{"compound": "a Si vacancy near the interface of SiO2 on the polar faces of 4H-SiC", "system": "0.7 Å into the 4H-SiC from interface 1, the Si face, (0001), of 4H-SiC against SiO2", "method": "TASK", "remark": "one site in one model; shallow levels aren't counted; the defect moves or rebonds away from this site; includes a wider rearrangement of the stack", "stable charge state at the VBM of 4H-SiC [e]": 2, "stable charge state at the CBM of 4H-SiC [e]": -3}